## Rb2MnTe2 (space group Ibam, No. 72), (010)-oriented surface, terminated by Rb over Te
r2SCAN+rVV10 results
surface formation energy: 0.2 J m⁻²

## SiGe (Ge content 62.7%) (space group Fd-3m, No. 227), substitutionally disordered alloy
hybrid DFT (HSE06) results
calculated VBM–CBM gap: 1.1 eV
lab value: Si0.373Ge0.627 (alloy, amorphous): optical gap = 1.51 eV (film, hydrogenated (a-SiGe:H), Tauc gap, Ge fraction from XPS, Tauc plot)